formula & symmetry & functional & result \\
\hline
Si: the Si(001) surface with 3 Cl added and 2 Si removed, structure ddb08b & - & PBEsol & energy from the start -0.37 eV \\
HfS$_2$Cl$_2$ (001) & P$\bar{1}$, triclinic & HSE06, with the vacuum from r2SCAN+rVV10 & ionisation energy by HSE06 at the most stable face 6.67 eV; electron affinity by HSE06 4.03 eV \\
BiHgO2Cl & R-3m & r2SCAN+rVV10 & energy of formation -0.86 eV/atom \\
RhMgF$_5$ & C2/c, monoclinic & r2SCAN & volume 12.2 Å³/atom \\